First-principles data

Within optB88-vdW//rev-vdW-DF2, the step in which adsorbed Ru(CH3)Cl(CO)3 and adsorbed H react to give adsorbed RuCl(CO)3 and adsorbed CH4 on Ru(0001) (remark: this method puts whole depositions too far uphill) is found to have an energy of reaction with all species adsorbed separately of -0.39 eV.